Computed values

GW (G0W0@PBE) predicts that 3R-MoSSe (R3m) (+3% uniaxial strain along [11-20]) has a calculated smallest direct gap of 1.991 eV. DFT (LDA) gives Ca2TiSnO6 (P4/mmm) a hole mass (harmonic mean over directions) of 1.401 m_e. EAM (force field) gives TiNi₁₅Al₄ (P4/mmm) (+0.75% biaxial strain in the (110) plane) a volume of 12.2 Å³ per atom. EAM (force field) predicts that FePtNi₂ (Pmma) (-1.2% uniaxial strain along [100]) has an energy relative to the unstrained cell of 0.788 meV/atom and a uniaxial stress, positive in tension of -1.878 GPa.